Calculated properties

Q: What does LDA give for a neutral Pt monovacancy (VPt) (site 2 of 3) in Ni$_{7}$PdPt$_{3}$ [P1] (33-atom supercell, elemental reference states) (remark: doubtful: it includes the strain energy of another functional's geometry)?
A: The formation energy is 2.61 eV.

Q: What does SevenNet-0 (machine-learned potential) give for a neutral Na self-interstitial ($\mathrm{Na_{i}}$) in F$_{6}$Na$_{2}$Th [P-31m] (27-atom supercell, elemental reference states)?
A: The formation energy is -0.42 eV.